Computed values

formula; method; remark; result
amorphous Ta9.6Ge9.3Si7.4Nb4.6O69; r2SCAN+rVV10; a learned potential made the glass; "ρ 4.605 g/cm³; tensile modulus 62.6 GPa; mean coordination of the cations 4.69; avg. bond length 1.827 Å; formation energy relative to the pure elements -2.61 eV atom⁻¹"
amorphous Hf27.9Al6.5O65.6; DFT (r2SCAN); a learned potential made the glass; low-frequency dielectric constant 17.7
amorphous Zn24.7In10.8Sn7.8O56.6; r2SCAN+rVV10; a learned potential made the glass; "ρ 6.193 g/cm³; tensile modulus 103 GPa; mean coordination of the cations 4.84; avg. bond length 2.054 Å; formation energy relative to the pure elements -1.65 eV atom⁻¹"
amorphous Ti18.8La10.1Al7.2O63.8; DFT (r2SCAN); a learned potential made the glass; low-frequency dielectric constant 20.1
amorphous germanium-tellurium-sulfur (42 at.% Ge, 28 at.% Te and 30 at.% S); r2SCAN with HSE06's shift; "a learned potential made the glass; this method failed a lab check: Tauc gap, between like materials"; calculated band gap energy by the Tauc method 0.732 eV
amorphous germanium-arsenic-antimony-tellurium (17 at.% Ge, 37 at.% As, 15 at.% Sb and 31 at.% Te); r2SCAN with HSE06's shift; "a learned potential made the glass; this method failed a lab check: Tauc gap, between like materials"; calculated band gap energy by the Tauc method 0.571 eV
amorphous In75Hf20Ga5 oxide; DFT (r2SCAN); a learned potential made the glass; low-frequency dielectric constant 16.2
amorphous germanium-arsenic-antimony-selenium (26 at.% Ge, 17 at.% As, 13 at.% Sb and 44 at.% Se); r2SCAN with HSE06's shift; a learned potential made the glass; RI at 1550 nm 3.379
amorphous Si27Na7.4Zr2.6O63; r2SCAN with HSE06's shift; a learned potential made the glass; "calculated band gap energy by the Tauc method 6.36 eV; RI at 633 nm 1.531"
amorphous Si15.3Y14.2Al9.8O48.5N12.1; r2SCAN+rVV10; a learned potential made the glass; "ρ 3.810 g/cm³; tensile modulus 124 GPa; mean coordination of the cations 4.98; avg. bond length 2.013 Å; formation energy relative to the pure elements -2.96 eV atom⁻¹"
amorphous Hf21.5La7.6Zr5.5O65.4; r2SCAN+rVV10; a learned potential made the glass; "ρ 8.000 g/cm³; tensile modulus 123 GPa; mean coordination of the cations 6.47; avg. bond length 2.201 Å; formation energy relative to the pure elements -3.74 eV atom⁻¹"
amorphous germanium-tellurium-selenium (43 at.% Ge, 37 at.% Te and 20 at.% Se); DFT (r2SCAN); a learned potential made the glass; low-frequency dielectric constant 21.6
amorphous Zr30.8La5.9O49.4N13.9; r2SCAN with HSE06's shift; a learned potential made the glass; "calculated band gap energy by the Tauc method 3.61 eV; RI at 633 nm 2.339"
amorphous germanium-selenium (13 at.% Ge and 87 at.% Se); r2SCAN+rVV10; a learned potential made the glass; "ρ 4.188 g/cm³; tensile modulus 12.0 GPa; average number of nearest neighbors per atom 2.26; avg. bond length 2.370 Å; formation energy relative to the pure elements -0.0276 eV atom⁻¹"
amorphous Si61La23Al16 oxynitride with 30% N; DFT (r2SCAN); a learned potential made the glass; energy of formation (E_form) -2.535 eV atom⁻¹
amorphous Zn31.5Ga14.8O53.7; r2SCAN with HSE06's shift; a learned potential made the glass; RI at 633 nm 1.988